DFT results

compound & symmetry & system & theory & result \\
\hline
iron mononitride (FeN) & F-43m, no. 216 & - & r²SCAN & calculated bandgap energy 0.12 eV \\
Sr6YRh(BO3)6 & R-3, no. 148 & v_O^0 center, O-rich & r²SCAN & formation energy E_f 4.53 eV \\
GeIrSe & P21, no. 4 & - & r²SCAN & volume per atom 18.1 Å3/atom \\
SrTa2Nb2O6 & P4/mmm & - & r²SCAN & mass density 8.68 g cm⁻³; ΔE vs. competing phases 37 meV/atom; cohesive energy (E_coh) 6.99 eV/atom; density of states at the Fermi level 0.17 per eV per atom \\